DFT results

| crystal | symmetry | system | functional | result |
|---|---|---|---|---|
| Sc2InAlN4 | R-3m | +2% uniaxial strain along [0001] | PET-MAD-S 1.6 (machine-learned potential) | energy relative to the unstrained cell 5.575 meV/atom; uniaxial stress, positive in tension 8.179 GPa |
| calcium tin lead telluride (Ca<sub>3</sub>Sn<sub>2</sub>PbTe<sub>6</sub>) | #12 | - | HSE06 | volume 32.8 Å³ per atom |
| SnPb<sub>5</sub>S<sub>2</sub>Se<sub>4</sub> | #12 | - | SOGGA | formation energy -0.50 eV per atom |
| RaInO6I | P312 | - | r2SCAN+D3(BJ)-ATM | lowest optical phonon at the zone centre (negative if imaginary) 79.84 cm⁻¹; mean electronic relative permittivity 3.200; long-wavelength refractive index (mean over directions) 1.789 |
| Sn<sub>2</sub>Ge<sub>3</sub>C | #156 | (10-10) biaxial strain, ε = -1.2% | HSE06 | density of states within about 0.2 eV of the Fermi level 0.083 states/eV per atom; energy relative to the unstrained cell 3.487 meV/atom; mean in-plane stress, positive in tension -2.052 GPa |
| HfTe<sub>2</sub>Se | #11 | - | HSE06+D3(BJ) | formation energy -0.94 eV per atom |
| zirconium digermanide | #70 | in the TaGe<sub>2</sub> lattice | HSEsol+SOC | density of states within about 0.2 eV of the Fermi level 0.241 states/eV per atom |
| BaTeSe<sub>2</sub> | #99 | (001)-plane biaxial strain: +2%, cell clamped out of plane | HSE06 | theoretical band gap 0.00 eV |